Calculated properties

GGA-PBEsol gives HfScB4 (space group Immm) a mean distance from Sc to its 12 nearest neighbours of 2.500 Å.